First-principles data

Ag in place of one Mo atom 3.1 Å below the Si-terminated tetragonal MoSi2(112) surface; rev-vdW-DF2 (remark: this method missed its lab check on pure metals); substitution energy (Ag taken from solid Ag, Mo returned to solid Mo): 3.06 eV; segregation energy (from the like site 5.0 Å deep, negative if this site is favored): -0.53 eV
substitutional I on one Si site 1.9 Å below the Si-terminated NbSi2(10-12) surface; rev-vdW-DF2 (remark: this method missed its lab check on pure metals; metastable, as a structure with a displaced host atom lies over 1 eV lower); substitution energy (I taken from gaseous HI minus ½ H2, Si returned to solid Si): 2.29 eV; segregation energy (from the like site 4.1 Å deep, negative if this site is favored): -0.61 eV
C in place of one Rh atom 2.2 Å below the Rh(111) surface, C relaxes off the site; r2SCAN+rVV10 on rescaled rev-vdW-DF2 geometries (remark: the same calculation in rev-vdW-DF2 missed its lab check on pure metals; the slab may have a lower magnetic state); substitution energy (C taken from gaseous CH4 minus 2 H2, Rh returned to solid Rh): 3.12 eV; segregation energy (from the like site 4.3 Å deep, negative if this site is favored): -0.75 eV
substitutional B at a site 2.2 Å below the Ta(110) surface; r2SCAN+rVV10 on rescaled rev-vdW-DF2 geometries (remark: the same calculation in rev-vdW-DF2 missed its lab check on pure metals; a host atom moved far off its site); substitution energy (B taken from gaseous BH3 minus 3/2 H2, Ta returned to solid Ta): 0.08 eV; segregation energy (from the like site 4.6 Å deep, negative if this site is favored): -0.69 eV
substitutional Ti at a site 2.2 Å below the W(110) surface; RPBE on rescaled rev-vdW-DF2 geometries (remark: the same calculation in rev-vdW-DF2 missed its lab check on pure metals); substitution energy (Ti taken from solid Ti, W returned to solid W): -0.76 eV; segregation energy (from the like site 4.4 Å deep, negative if this site is favored): 0.03 eV
one Pt solute atom at a substitutional site 1.9 Å under the FM Co(0001) surface; BEEF-vdW on rescaled rev-vdW-DF2 geometries (remark: the same calculation in rev-vdW-DF2 missed its lab check on pure metals); substitution energy (Pt taken from solid Pt, Co returned to ferromagnetic solid Co): 0.07 eV; segregation energy (from the like site 4.0 Å deep, negative if this site is favored): 0.16 eV
Ni-terminated δ-Ni2Si(100) with B substituted for one Si atom 0.6 Å below the surface, axis convention b < a < c; RPBE on rescaled rev-vdW-DF2 geometries (remark: the same calculation in rev-vdW-DF2 missed its lab check on pure metals; the clean slab may be magnetic); substitution energy (B taken from gaseous BH3 minus 3/2 H2, Si returned to solid Si): 0.70 eV
Pt in place of one Ru atom in the top plane of the Al/Ru-terminated RuAl(110) surface; rev-vdW-DF2 (remark: this method missed its lab check on pure metals); substitution energy (Pt taken from solid Pt, Ru returned to solid Ru): -1.69 eV; segregation energy (from the like site 4.2 Å deep, negative if this site is favored): -0.36 eV
Si-terminated C54 TiSi2(111) slab with As substituted at one Si site 3.1 Å below the surface, shortest axis a, longest axis c; BEEF-vdW on rescaled rev-vdW-DF2 geometries (remark: the same calculation in rev-vdW-DF2 missed its lab check on pure metals; the clean surface is partly reconstructed); substitution energy (As taken from gaseous AsH3 minus 3/2 H2, Si returned to solid Si): -0.45 eV; segregation energy (from the like site 4.4 Å deep, negative if this site is favored): 0.03 eV
Cu substituted for one Ta atom 0.6 Å beneath the N-terminated (10-11) surface of ε-TaN; RPBE on rescaled rev-vdW-DF2 geometries (remark: the same calculation in rev-vdW-DF2 missed its lab check on pure metals); substitution energy (Cu taken from solid Cu, Ta returned to solid Ta): 1.54 eV; segregation energy (from the like site 3.7 Å deep, negative if this site is favored): -2.59 eV
Sn in place of one Si atom 4.6 Å below the Si-terminated NiSi2(111) surface; rev-vdW-DF2 (remark: this method missed its lab check on pure metals); substitution energy (Sn taken from solid α-Sn, Si returned to solid Si): 1.18 eV
Ir substituted at the Ta position in non-crystalline Ta36Si14N50, site-averaged; r²SCAN (remark: not checked against measurements; a learned potential made the glass; only 1 site gave a value); substitution energy (against bulk Ir and bulk Ta): 1.57 eV
Cl in place of one Si atom 1.4 Å below the Si-terminated MnP-type RhSi(011) surface, axes b < a < c; RPBE on rescaled rev-vdW-DF2 geometries (remark: the same calculation in rev-vdW-DF2 missed its lab check on pure metals; metastable, as the impurity lies over 1 eV lower away from the site); substitution energy (Cl taken from gaseous HCl minus ½ H2, Si returned to solid Si): 3.65 eV; segregation energy (from the like site 4.2 Å deep, negative if this site is favored): -0.32 eV
one Ti atom filling a single Ir vacancy 0.3 Å beneath the Al/Ir-terminated (110) facet of IrAl; r2SCAN+rVV10 on rescaled rev-vdW-DF2 geometries (remark: the same calculation in rev-vdW-DF2 missed its lab check on pure metals); substitution energy (Ti taken from solid Ti, Ir returned to solid Ir): 0.29 eV; segregation energy (from the like site 4.4 Å deep, negative if this site is favored): -1.47 eV
single Al-for-Ru substitution in the uppermost atomic plane of Ru(10-10); RPBE on rescaled rev-vdW-DF2 geometries (remark: the same calculation in rev-vdW-DF2 missed its lab check on pure metals); substitution energy (Al taken from solid Al, Ru returned to solid Ru): -1.70 eV; segregation energy (from the like site 4.6 Å deep, negative if this site is favored): -1.04 eV
substitutional Al at a site 5.4 Å below the Cu(100) surface; rev-vdW-DF2 (remark: this method missed its lab check on pure metals); substitution energy (Al taken from solid Al, Cu returned to solid Cu): -0.71 eV
Si in place of one Ir atom 4.6 Å below the stepped Ir(211) surface; r2SCAN+rVV10 on rescaled rev-vdW-DF2 geometries (remark: the same calculation in rev-vdW-DF2 missed its lab check on pure metals); substitution energy (Si taken from solid Si, Ir returned to solid Ir): -0.29 eV
substitutional I on one Si site 5.6 Å below the Si-terminated ZrSi2(021) surface, axes c < a < b; rev-vdW-DF2 (remark: this method missed its lab check on pure metals); substitution energy (I taken from gaseous HI minus ½ H2, Si returned to solid Si): 2.79 eV
single O-for-Pt substitution in the uppermost atomic plane of Pt(111), off-site relaxation of O; r2SCAN+rVV10 on rescaled rev-vdW-DF2 geometries (remark: the same calculation in rev-vdW-DF2 missed its lab check on pure metals; metastable, as the impurity lies lower away from the site); substitution energy (O taken from gaseous H2O minus H2, Pt returned to solid Pt): 2.15 eV; segregation energy (from the like site 4.6 Å deep, negative if this site is favored): -1.20 eV
Al substituted at the Ti position in non-crystalline Ru50Ti50, site-averaged; RPBE on r2SCAN geometries (remark: not checked against measurements; a learned potential made the glass; only 1 site gave a value); substitution energy (against bulk Al and bulk Ti): -0.27 eV
Cu on Zr's site in amorphous ZrB2, mean over sites; RPBE on r2SCAN geometries (remark: not checked against measurements; a learned potential made the glass); substitution energy (against bulk Cu and bulk Zr): 2.39 eV
tetragonal WSi2(112) slab with one atom of its terminating Si plane replaced by Hf; rev-vdW-DF2 (remark: this method missed its lab check on pure metals); substitution energy (Hf taken from solid Hf, Si returned to solid Si): -0.08 eV; segregation energy (from the like site 4.4 Å deep, negative if this site is favored): -1.25 eV
Ru_Ti in γ-TiAl(110) (Al termination, site depth 1.3 Å), 4-atom cell indexing; r2SCAN+rVV10 on rescaled rev-vdW-DF2 geometries (remark: the same calculation in rev-vdW-DF2 missed its lab check on pure metals; the slab may have a lower magnetic state); substitution energy (Ru taken from solid Ru, Ti returned to solid Ti): -0.47 eV; segregation energy (from the like site 4.2 Å deep, negative if this site is favored): -0.48 eV
substitutional Mg at a top-layer Al site of the Al/Sc-terminated Al3Sc(111) surface; rev-vdW-DF2 (remark: this method missed its lab check on pure metals); substitution energy (Mg taken from solid Mg, Al returned to solid Al): 0.39 eV; segregation energy (from the like site 4.9 Å deep, negative if this site is favored): -0.19 eV